Relaxed structures from a DFT study of the reaction Ga(CH3)3(g) → Ga(CH3)2* + CH3* (dissociative adsorption; Ga(CH3)2 goes to the N atom and CH3 to the Ga atom) at two bonded surface atoms (bare Ga and bare N) on clean GaN(10-10), with one Al atom in the nearest like top site that isn't bonded to the site

They can include metastable forms and reference structures, such as a clean host or a free molecule. Learned potentials proposed many of the starting structures, and made any amorphous part.

A slab (AlC3Ga48H25N48), relaxed in r2SCAN+rVV10 with the first 48 atoms held:
125
Lattice="12.7076 0 0 0 10.3482 0 0 0 25" pbc="T T F"
H 0 4.658 6
H 3.177 4.658 6
H 6.354 4.658 6
H 9.531 4.658 6
H 0 9.832 6
H 3.177 9.832 6
H 6.354 9.832 6
H 9.531 9.832 6
H 0 2.281 6.529
H 3.177 2.281 6.529
H 6.354 2.281 6.529
H 9.531 2.281 6.529
H 0 7.455 6.529
H 3.177 7.455 6.529
H 6.354 7.455 6.529
H 9.531 7.455 6.529
Ga 0 0 7.483
Ga 3.177 0 7.483
Ga 6.354 0 7.483
Ga 9.531 0 7.483
N 0 1.949 7.483
N 3.177 1.949 7.483
N 6.354 1.949 7.483
N 9.531 1.949 7.483
Ga 0 5.174 7.483
Ga 3.177 5.174 7.483
Ga 6.354 5.174 7.483
Ga 9.531 5.174 7.483
N 0 7.123 7.483
N 3.177 7.123 7.483
N 6.354 7.123 7.483
N 9.531 7.123 7.483
Ga 1.589 2.587 8.4
Ga 4.765 2.587 8.4
Ga 7.942 2.587 8.4
Ga 11.119 2.587 8.4
N 1.589 4.536 8.4
N 4.765 4.536 8.4
N 7.942 4.536 8.4
N 11.119 4.536 8.4
Ga 1.589 7.761 8.4
Ga 4.765 7.761 8.4
Ga 7.942 7.761 8.4
Ga 11.119 7.761 8.4
N 1.589 9.71 8.4
N 4.765 9.71 8.4
N 7.942 9.71 8.4
N 11.119 9.71 8.4
N 1.59 1.923 10.223
N 4.764 1.923 10.22
N 7.94 1.925 10.225
N 11.121 1.92 10.222
Ga 1.586 5.135 10.241
Ga 4.766 5.145 10.233
Ga 7.944 5.134 10.244
Ga 11.118 5.137 10.245
N 1.59 7.097 10.22
N 4.766 7.104 10.216
N 7.942 7.097 10.22
N 11.12 7.101 10.229
Ga 1.587 10.304 10.246
Ga 4.765 10.306 10.244
Ga 7.943 10.306 10.247
Ga 11.119 10.3 10.248
Ga 0 2.587 11.109
Ga 3.18 2.58 11.108
Ga 6.348 2.578 11.11
Ga 9.533 2.585 11.108
N 3.187 4.516 11.149
Ga 0.007 7.754 11.126
Ga 3.177 7.767 11.111
Ga 6.354 7.77 11.109
Ga 9.526 7.756 11.121
N 6.344 4.515 11.156
N 9.531 4.521 11.161
N 12.706 4.523 11.156
N 0.002 9.691 11.163
N 3.177 9.705 11.163
N 6.353 9.705 11.163
N 9.53 9.692 11.162
N 0.028 1.902 13.006
N 3.166 1.921 13.022
N 6.329 1.912 13.013
N 9.536 1.891 12.995
Ga 3.135 5.14 13.033
Ga 6.375 5.15 13.037
N 0.017 7.069 13.023
N 3.175 7.079 12.97
N 6.353 7.084 12.97
N 9.523 7.075 13.017
Ga 0.011 5.115 13.089
Ga 9.536 5.127 13.087
Ga 0.004 10.294 13.084
Ga 3.185 10.298 13.089
Ga 6.345 10.296 13.093
Ga 9.528 10.29 13.087
Al 1.587 2.672 13.606
Ga 7.945 2.705 13.629
Ga 11.13 2.708 13.632
Ga 11.124 7.885 13.648
Ga 4.753 2.723 13.68
Ga 1.608 7.886 13.702
Ga 4.763 7.871 13.672
Ga 7.926 7.885 13.688
N 1.594 4.417 13.818
N 7.936 4.495 13.859
N 11.123 4.5 13.885
N 4.758 4.567 13.903
N 1.593 9.693 13.896
N 4.763 9.673 13.895
N 7.938 9.689 13.891
N 11.122 9.679 13.885
H 2.213 6.049 15.546
H 7.224 6.068 15.619
H 3.236 7.514 15.85
Ga 4.719 5.299 15.857
H 6.19 7.527 15.871
C 3.072 6.455 16.092
C 6.343 6.47 16.131
H 5.592 2.942 16.388
H 3.809 2.957 16.371
C 4.702 3.502 16.709
H 2.811 6.442 17.156
H 6.565 6.473 17.204
H 4.692 3.465 17.8

A slab (AlC3Ga48H25N48), relaxed in r2SCAN+rVV10 with the first 48 atoms held:
125
Lattice="12.7076 0 0 0 10.3482 0 0 0 25" pbc="T T F"
H 0 4.658 6
H 3.177 4.658 6
H 6.354 4.658 6
H 9.531 4.658 6
H 0 9.832 6
H 3.177 9.832 6
H 6.354 9.832 6
H 9.531 9.832 6
H 0 2.281 6.529
H 3.177 2.281 6.529
H 6.354 2.281 6.529
H 9.531 2.281 6.529
H 0 7.455 6.529
H 3.177 7.455 6.529
H 6.354 7.455 6.529
H 9.531 7.455 6.529
Ga 0 0 7.483
Ga 3.177 0 7.483
Ga 6.354 0 7.483
Ga 9.531 0 7.483
N 0 1.949 7.483
N 3.177 1.949 7.483
N 6.354 1.949 7.483
N 9.531 1.949 7.483
Ga 0 5.174 7.483
Ga 3.177 5.174 7.483
Ga 6.354 5.174 7.483
Ga 9.531 5.174 7.483
N 0 7.123 7.483
N 3.177 7.123 7.483
N 6.354 7.123 7.483
N 9.531 7.123 7.483
Ga 1.589 2.587 8.4
Ga 4.765 2.587 8.4
Ga 7.942 2.587 8.4
Ga 11.119 2.587 8.4
N 1.589 4.536 8.4
N 4.765 4.536 8.4
N 7.942 4.536 8.4
N 11.119 4.536 8.4
Ga 1.589 7.761 8.4
Ga 4.765 7.761 8.4
Ga 7.942 7.761 8.4
Ga 11.119 7.761 8.4
N 1.589 9.71 8.4
N 4.765 9.71 8.4
N 7.942 9.71 8.4
N 11.119 9.71 8.4
N 1.586 1.922 10.219
N 4.763 1.923 10.223
N 7.945 1.923 10.22
N 11.122 1.925 10.227
Ga 1.59 5.136 10.244
Ga 4.766 5.139 10.236
Ga 7.941 5.136 10.246
Ga 11.118 5.135 10.241
N 1.595 7.1 10.224
N 4.765 7.098 10.219
N 7.935 7.099 10.225
N 11.119 7.1 10.22
Ga 1.589 10.303 10.245
Ga 4.765 10.304 10.245
Ga 7.942 10.304 10.246
Ga 11.119 10.308 10.246
Ga 0.004 2.589 11.116
Ga 3.17 2.583 11.103
Ga 6.358 2.58 11.102
Ga 9.532 2.586 11.113
N 12.706 4.523 11.149
Ga 0.002 7.761 11.107
Ga 3.188 7.759 11.126
Ga 6.342 7.761 11.125
Ga 9.529 7.763 11.105
N 3.19 4.52 11.16
N 6.343 4.518 11.165
N 9.53 4.521 11.154
N 0 9.698 11.164
N 3.177 9.696 11.161
N 6.353 9.696 11.16
N 9.531 9.698 11.162
N 0.036 1.917 13.022
N 3.137 1.909 13.001
N 6.362 1.897 12.99
N 9.531 1.905 13.007
N 0.001 7.073 12.995
N 3.19 7.075 13.007
N 6.334 7.081 13.007
N 9.535 7.079 12.993
Ga 0.009 5.122 13.074
Ga 3.152 5.128 13.061
Ga 6.362 5.138 13.061
Ga 9.538 5.133 13.073
Ga 0.002 10.31 13.086
Ga 3.182 10.294 13.08
Ga 6.349 10.289 13.083
Ga 9.529 10.304 13.089
Al 1.592 2.694 13.644
Ga 4.756 2.652 13.607
Ga 11.13 2.72 13.638
Ga 1.59 7.893 13.63
Ga 7.94 7.888 13.631
Ga 11.123 7.899 13.633
Ga 7.943 2.727 13.657
N 1.587 4.448 13.82
Ga 4.76 7.884 13.778
N 4.763 4.473 13.909
N 7.944 4.525 13.863
N 11.123 4.513 13.878
N 1.59 9.685 13.887
N 4.763 9.705 13.898
N 7.941 9.679 13.884
N 11.121 9.691 13.887
H 3.794 6.873 15.617
H 5.626 6.877 15.598
H 3.089 2.517 16.048
Ga 4.745 4.534 15.999
H 6.451 2.572 16.133
C 4.715 6.545 16.122
H 2.187 4.021 16.335
H 7.306 4.103 16.389
C 3.122 3.502 16.545
C 6.381 3.568 16.599
H 4.729 7.044 17.092
H 3.173 3.276 17.614
H 6.315 3.38 17.675
